First-principles data

Within harmonic transition-state theory on optB88-vdW//rev-vdW-DF2, the reaction Al(N(CH3)2)Cl* → AlCl* + N(CH3)2* on Al-terminated Al3Ta(110) (remark: the same calculation in rev-vdW-DF2 missed its lab check on barriers) is found to have a log10 of the forward rate constant in s⁻¹ (200 °C) of 1.5, a log10 of the forward rate constant in s⁻¹ (300 °C) of 3.6, a log10 of the forward rate constant in s⁻¹ (400 °C) of 5.1 and a log10 of the backward rate constant in s⁻¹ (300 °C, per site at unit coverages) of 9.2. Interstitial Cu in diamond cubic Si in Fd-3m (charge +1, no free-carrier scattering) was studied in HSE06 (partly with r²SCAN force constants) + T-matrix and Boltzmann transport (remark: the same calculation in r2SCAN missed its lab check on dopants that give free carriers), where its threshold defect concentration (lowering the lattice thermal conductivity at 300 K by 10%) equals 4.2e+18 cm⁻³ and its threshold defect concentration (lowering the lattice thermal conductivity at 300 K by 50%) equals 9.7e+19 cm⁻³. the vapor-phase elimination of atomic F from CH₂FBr to give CH₂Br was studied in B2GP-PLYP-D3(BJ)//ωB97X-D3(BJ) (remark: not checked against measurements), where its bond dissociation energy at 0 K equals 4.59 eV. Within harmonic transition-state theory on RPBE//rev-vdW-DF2, the elementary step SiHCl₂* → SiHCl* + Cl* on the Si-terminated (011) surface of MnP-type RhSi (axes b < a < c) is found to have a log10 of the forward rate constant in s⁻¹ (200 °C) of 12.1, a log10 of the forward rate constant in s⁻¹ (300 °C) of 12.2, a log10 of the forward rate constant in s⁻¹ (400 °C) of 12.3 and a log10 of the backward rate constant in s⁻¹ (300 °C, per site at unit coverages) of 8.8. EtCpH/Ir(111) (EtCpH: 1-ethylcyclopentadiene) was studied in optB88-vdW//rev-vdW-DF2 (remark: the same calculation in rev-vdW-DF2 missed its lab check on binding energies), where its harmonic free energy of adsorption at 10 Pa (200 °C) equals -0.97 eV, its harmonic free energy of adsorption at 10 Pa (300 °C) equals -0.66 eV and its harmonic free energy of adsorption at 10 Pa (400 °C) equals -0.35 eV. Si-N hydrolysis in Si(NH₂)₂F-NHSiH₃ (SiN cluster model, aqueous, ethylenediamine-assisted) (plus 3 explicit H2O, etchant conc. 1 M, proceeding associatively) was studied in ωB97M-V/C-PCM//B3LYP-D4 (remark: this method missed its lab check), where its Gibbs energy of the reactant complex relative to the separated reactants (25 °C) equals 26.7 kJ/mol, its Gibbs energy of the first transition state relative to the separated reactants (Si-O forms, 25 °C) equals 43.6 kJ/mol, its Gibbs energy of the first intermediate relative to the separated reactants (adduct, 25 °C) equals 31.7 kJ/mol, its Gibbs energy of the second transition state relative to the separated reactants (H transfer, 25 °C) equals 38.0 kJ/mol, its Gibbs energy of the second intermediate relative to the separated reactants (adduct, 25 °C) equals 22.2 kJ/mol and its Gibbs energy of the third transition state relative to the separated reactants (H transfer, 25 °C) equals 43.6 kJ/mol. Within LAK on r²SCAN geometries, an In atom (neighbours O at 2.07, 2.10, 2.12, 2.15 and 2.29 Å; nearest metal In at 3.21 Å; 3.31 Å from the defect) at an O vacancy holding one H (charge 0; as H on metal; the missing O was bonded to 2 In, 1 Ga and 1 Zn; nearest metals In at 2.0 Å, In at 2.0 Å, In at 2.6 Å, In at 3.3 Å and Ga at 3.5 Å) in amorphous In-Ga-Zn-O (In:Ga:Zn = 5:1:3) (remark: a learned potential made the glass; the structure isn't a minimum in HSE06; it may ionize in a larger cell; this form is never the stable one in HSE06) is found to have a net s spin on the atom (in its PAW sphere) of 0.005 electrons, a net p spin on the atom (in its PAW sphere) of 0.000 electrons and a net d spin on the atom (in its PAW sphere) of 0.000 electrons. TiRuP in P6̄2m (crystal structure from r2SCAN) was studied in r²SCAN + Boltzmann transport with a constant relaxation time (remark: this method missed its lab check on Hall coefficients for a constant mean free path; a component's sign depends on the scattering that is assumed; so anisotropic that a polycrystal's value can lie far from the mean), where its ordinary weak-field Hall coefficient at 295 K (negative if electron-like) (field along a) equals -0.807 ×10⁻¹⁰ m³/C, its ordinary weak-field Hall coefficient at 295 K (negative if electron-like) (field along c) equals 12.6 ×10⁻¹⁰ m³/C and its ordinary weak-field Hall coefficient at 295 K (negative if electron-like) (averaged over directions) equals 3.66 ×10⁻¹⁰ m³/C. Within r²SCAN+rVV10, polar o-Hf₀.₅Zr₀.₅O₂ with 6.25% of the cations replaced by Ga and 1.56% of the O sites left vacant as compensation (Hf₁₅Zr₁₅Ga₂O₆₃ SQS (one configuration), (111) film, in-plane strain +2% biaxial, single domain, long axis labelled 1, polarization axis labelled 3 with its sense taken from the fluorite parent) (remark: not checked against measurements) is found to have a piezoelectric constant e31 of -2.74 C/m², a piezoelectric constant e32 of -2.10 C/m², a piezoelectric constant e15 of -0.45 C/m² and a piezoelectric constant e24 of 0.78 C/m². Within rev-vdW-DF2 on r²SCAN+rVV10 geometries, Mg adatom on a free-standing h-BN monolayer with a 21.8° 5-7 grain boundary with N-N bonds (remark: the same calculation in r2SCAN+rVV10 missed its lab check) is found to have a binding energy (at its deepest site, against the free atom, positive if bound) of 0.16 eV and an energy relative to an adatom on the pristine sheet (at its deepest site) of -0.01 eV. An In atom (bonded to 5 O at 2.06 to 2.21 Å) (the lower in coupling of 2 such) in a-In-Zn-O (cation ratio In:Zn = 1:1) (quenched, defect-free, sample ID 2) was studied in LAK on r²SCAN geometries (remark: such values missed their lab check, which had only other elements; a learned potential made the glass), where its quadrupole coupling C_Q of ¹¹⁵In equals -224 MHz. Within r²SCAN, an O atom (bonded to 4 In; 3.94 Å from the defect) at interstitial H (charge -1; as H on metal; nearest metals In at 1.8 Å, In at 1.9 Å, Zn at 3.1 Å, In at 3.3 Å and Ga at 3.3 Å) in amorphous In-Ga-Zn-O (In:Ga:Zn = 4:1:1) (remark: such values missed their lab check; a learned potential made the glass; usually not the lowest form at this charge) is found to have a quadrupole coupling C_Q of ¹⁷O of -1.93 MHz and a field-gradient asymmetry η of 0.36.